formula, symmetry, theory, remark, energy relative to the composition-weighted average of LaSb and LaAs in their Fm-3m forms [meV per atom]
ordered LaSb0.5As0.5, No. 123, LDA (VWN), doubtful: it includes the strain energy of another functional's geometry, 47.18